DFT results

HSE06 on r2SCAN geometries predicts that 1/3[-12-10](10-10) slip in zinc(II) oxide (space group P6<sub>3</sub>mc) (interplanar spacing 1.87 Å at the slip plane, free-electron concentration 2×10²⁰ cm⁻³) (remark: not checked against measurements) has a γ<sub>usf</sub> with in-plane atomic positions held fixed and relaxation along the plane normal of 1203 mJ/m². PBEsol on r2SCAN geometries predicts that slip by 1/3[1-100] on (0001) in GaAs (space group P63mc) (in the glide set) (remark: not checked against measurements) has a γ<sub>usf</sub> with in-plane atomic positions held fixed and relaxation along the plane normal of 1277 mJ/m² and a generalised stacking fault energy at complete slip, with relaxation restricted to the normal direction of -29.3 mJ/m². LDA on r2SCAN geometries predicts that 1/2[1-10](110) slip in hafnium mononitride (space group Fm-3m) (ε<sub>∥</sub> = −2% (biaxial, in-plane, tension positive)) (remark: not checked against measurements) has a γ<sub>usf</sub> with in-plane atomic positions held fixed and relaxation along the plane normal of 1610 mJ/m². LDA on r2SCAN geometries predicts that 1/2[1-10](111) slip in nickel disilicide (space group Fm-3m) (cut at d = 1.52 Å, in-plane biaxial strain ε<sub>∥</sub> = −2% (tension positive)) (remark: not checked against measurements) has a γ<sub>usf</sub> with in-plane atomic positions held fixed and relaxation along the plane normal of 1026 mJ/m². LDA on r2SCAN geometries gives slip by 1/2[110] on (001) in GaSb (space group F-43m) (between atomic planes 1.53 Å apart) (remark: not checked against measurements) a γ<sub>usf</sub> with in-plane atomic positions held fixed and relaxation along the plane normal of 1388 mJ/m². r2SCAN predicts that slip along [001] on the (110) plane of nickel monoaluminide (space group Pm-3m) (normal strain of +3% across the plane (positive = tensile), σ<sub>⊥</sub> held at the resulting value and its work included) (remark: not checked against measurements) has a γ<sub>usf</sub> with in-plane atomic positions held fixed and relaxation along the plane normal of 1111 mJ/m², a normalised shear displacement at the peak of the γ-line, out-of-plane relaxation only of 0.5 and a peak restoring shear stress from the GSFE curve, normal-only relaxation of 13.16 GPa. HSE06 on r2SCAN geometries gives slip by 1/6[11-2] on (111) in Ge (space group Fd-3m) (in the glide set, under 3% compressive strain along the plane's normal, counting the work against that constant stress) (remark: not checked against measurements) a γ<sub>usf</sub> with in-plane atomic positions held fixed and relaxation along the plane normal of 1885 mJ/m² and a generalised stacking fault energy at complete slip, with relaxation restricted to the normal direction of 81.8 mJ/m². HSE06 on r2SCAN geometries gives 1/2[1-10](111) slip in zinc(II) sulfide (space group F-43m) (shuffle-set slip) (remark: not checked against measurements) a γ<sub>usf</sub> with in-plane atomic positions held fixed and relaxation along the plane normal of 957 mJ/m². r2SCAN predicts that 1/3[1-100](0001) slip in scandium (space group P6<sub>3</sub>/mmc) (remark: not checked against measurements) has a γ<sub>usf</sub> with in-plane atomic positions held fixed and relaxation along the plane normal of 250 mJ/m², a normalised shear displacement at the peak of the γ-line, out-of-plane relaxation only of 0.64, a peak restoring shear stress from the GSFE curve, normal-only relaxation of 3.43 GPa and a generalised stacking fault energy at complete slip, with relaxation restricted to the normal direction of 193 mJ/m². LDA on r2SCAN geometries predicts that 1/6[11-2](111) slip in scandium trialuminide (space group Pm-3m) (cut at d = 2.38 Å, in-plane biaxial strain ε<sub>∥</sub> = −2% (tension positive)) (remark: not checked against measurements) has a γ<sub>usf</sub> with in-plane atomic positions held fixed and relaxation along the plane normal of 620 mJ/m² and a generalised stacking fault energy at complete slip, with relaxation restricted to the normal direction of 573 mJ/m². LDA on r2SCAN geometries gives 1/2[110](001) slip in zirconium monocarbide (space group Fm-3m) (remark: not checked against measurements) a γ<sub>usf</sub> with in-plane atomic positions held fixed and relaxation along the plane normal of 3059 mJ/m². PBEsol on r2SCAN geometries predicts that 1/3[2-1-10](0001) slip in cadmium(II) sulfide (space group P6<sub>3</sub>mc) (shuffle-set slip) (remark: not checked against measurements) has an unstable SFE with both in-plane and out-of-plane relaxation of 475 mJ/m².